According to r2SCAN meta-GGA, tetragonal Zn₉Pt₂La [I4₁/amd] has a magnetic moment of 0.0 μ_B/atom.

According to r2SCAN meta-GGA, orthorhombic Fe₄CeNaAs₄ [Cmmm] has a magnetic moment of 0.0 μ_B/atom.

At the r2SCAN meta-GGA level, cubic Hg₃Ca₄Sb [Im3̄m] shows a magnetic moment of 0.0 μ_B/atom.

At the r2SCAN meta-GGA level, orthorhombic Pt₁₆Y₁₅SrP₁₆ [Fmm2] shows a magnetic moment of 0.0 μ_B/atom.

At the r2SCAN meta-GGA level, orthorhombic CdSiN₂ [Pmc2₁] shows a magnetic moment of 0.0 μ_B/atom.

According to r2SCAN meta-GGA, tetragonal BiMgK [P4/nmm] has a magnetic moment of 0.0 μ_B/atom.

At the r2SCAN meta-GGA level, monoclinic IrYO₅ [C2/c] shows a magnetic moment of 0.0 μ_B/atom.

At the r2SCAN meta-GGA level, rhombohedral Pt₄Lu₃ [R3̄] shows a magnetic moment of 0.0 μ_B/atom.

At the r2SCAN meta-GGA level, Ca3Ta2O8 [I41/a] shows a magnetic moment of 0.0 μ_B/atom.

According to HSE06 hybrid DFT, monoclinic Sn₁₅TiCa₈O₄₀ [Cm] has a magnetic moment of 0.0 μ_B/atom.

At the r2SCAN meta-GGA level, AgRu(SO4)2 [C2/m] shows a magnetic moment of 0.0 μ_B/atom.

At the r2SCAN meta-GGA level, orthorhombic Cu₂Pt₅Si [Pbam] shows a magnetic moment of 0.0 μ_B/atom.

According to r2SCAN meta-GGA, CaLaN4 [P4/mmm] has a magnetic moment of 0.0 μ_B/atom.

At the r2SCAN meta-GGA level, orthorhombic GaNiSm [Pnma] (remark: 4f moments left out) shows a magnetic moment of 0.0 μ_B/atom.

According to r2SCAN meta-GGA, monoclinic Al₆C₃N₂ [C2/m] has a magnetic moment of 0.0 μ_B/atom.

At the r2SCAN meta-GGA level, trigonal AgBaNaH₄ [P3m1] shows a magnetic moment of 0.0 μ_B/atom.

According to PBE0, monoclinic ZnCaBa₄Si₈B₄O₂₈ [Cm] has a magnetic moment of 0.0 μ_B/atom.

At the r2SCAN meta-GGA level, orthorhombic WErC₂ [Pnma] (remark: 4f moments left out) shows a magnetic moment of 0.0 μ_B/atom.

According to r2SCAN meta-GGA, tetragonal SnGa₂MgN₄ [I4̄2m] has a magnetic moment of 0.0 μ_B/atom.

At the r2SCAN meta-GGA level, orthorhombic BeZr₄N₂ [Cmcm] shows a magnetic moment of 0.0 μ_B/atom.

At the r2SCAN meta-GGA level, tetragonal FeMn₂Ge₅ [P4̄n2] shows a magnetic moment of 0.0 μ_B/atom.

At the DFT-LDA level, L12 scandium trialuminide shows a magnetic moment of 0.0 μ_B/atom.

According to r2SCAN meta-GGA, ZrCuGa2 [P4/mmm] has a magnetic moment of 0.0 μ_B/atom.

According to r2SCAN meta-GGA, orthorhombic IrTi₃N [Imma] has a magnetic moment of 0.0 μ_B/atom.

At the r²SCAN+rVV10 level, Li4SrP2 [R-3m] shows a magnetic moment of 0.0 μ_B/atom.

At the r2SCAN meta-GGA level, antiperovskite GaCo₃N shows a magnetic moment of 0.6 μ_B/atom.

At the r2SCAN meta-GGA level, orthorhombic Pd₅Mn₃ [Cmmm] shows a magnetic moment of 0.5 μ_B/atom.

According to r²SCAN+rVV10, Sc2CoAgSn2 [P3m1] has a magnetic moment of 0.0 μ_B/atom.

At the r2SCAN meta-GGA level, tetragonal Zn₄AuAg₄ [I4/mmm] shows a magnetic moment of 0.0 μ_B/atom.

According to r2SCAN meta-GGA, triclinic Ni₂Co₁₃ [P1̄] has a magnetic moment of 1.8 μ_B/atom.

According to r2SCAN meta-GGA, CaBiO2Cl [P21/m] has a magnetic moment of 0.0 μ_B/atom.

At the r2SCAN meta-GGA level, tetragonal InZn₂AgS₄ [I4̄2m] shows a magnetic moment of 0.0 μ_B/atom.